{"formula": "bixbyite Y2O3", "case": "V_{Y} defect, charge -2, spin 1/2, on the Y site with 6 O at a mean 2.28 Å, about C1 symmetry, nucleus: Y with 6 O at 2.11 to 2.41 Å, 2.41 Å from the atom with the most spin", "xc": "r²SCAN on HSE06 geometries", "remark": "this charge is never the stable one; the isotropic part lacks core polarization", "⁸⁹Y isotropic hyperfine coupling constant [MHz]": 5.44, "axial component b of the ⁸⁹Y hyperfine tensor (where A∥ = a + 2b) [MHz]": -0.90}